DFT results

r²SCAN predicts that a P substitutional on In (P_In) in cubic ordered In0.25Al0.75As (P-43m) (chemically ordered alloy) has a distance from the P atom to its nearest neighbour, As (charge +2) of 2.39 Å, a displacement of the P atom from the lattice site (charge +2) of 0.03 Å, a distance from the P atom to its nearest neighbour, As (charge 0) of 2.53 Å, a displacement of the P atom from the lattice site (charge 0) of 0.01 Å, a distance from the P atom to its nearest neighbour, As (charge -1) of 2.42 Å and a displacement of the P atom from the lattice site (charge -1) of 1.13 Å.